With DFT (PBE), we obtain for the (110) half-Heusler LuPtBi surface (9.4 Å slab) an electron affinity χ of 3.65 eV.